First-principles data

crystal & system & method & molar entropy at 298 K and 1 bar referenced to the isolated reactants [J/(mol K)] & net Hirshfeld charge on the first reactant moiety [e] & spin density summed over the first reactant's atoms \\
\hline
gas-phase adduct of NiCl$_2$ with HCOOH preceding protonolysis to Ni(HCOO)Cl and HCl & triplet & ωB97X-D3(BJ) & -136.2 & -0.15 & 1.94 \\